Simulation summary

## 3C-SiC, interstitial Pt atom, q = +2, defect density 1×10²⁰ cm⁻³, RTA at 300 K, without phonon-carrier scattering
HSE06 (partly with r²SCAN force constants) + T-matrix and Boltzmann transport results
remark: the same calculation in r2SCAN missed its lab check on dopants that give free carriers; the defect's scattering is probably a little low; may not be converged in the phonon mesh; from a small supercell, whose images affect the defect strongly
phonon frequency at 50% cumulative lattice thermal conductivity: 5.5 THz
phonon MFP Λ at κ_cum/κ_L = 50%: 86 nm